| Compound | Symmetry | Theory | Result |
|---|---|---|---|
| CoCuAl₄ | R3̄m, #166 | HSE06 hybrid DFT | elastic stiffness constant C33 168.8 GPa; elastic stiffness constant C44 41.20 GPa; ν_VRH 0.307; longitudinal sound velocity v_l (polycrystalline) 6.407 km/s; polycrystalline shear wave velocity 3.383 km/s; Debye temperature (elastic) 453.0 K |
| Mg2SnGeAs4 | I-4 | DFT (PBEsol) | elastic stiffness constant C33 67.99 GPa; elastic stiffness constant C44 32.89 GPa; maximum zone-centre vibrational frequency of the computational cell 291.4 cm^-1; ν_VRH 0.312; longitudinal sound velocity v_l (polycrystalline) 4.432 km/s; polycrystalline shear wave velocity 2.315 km/s |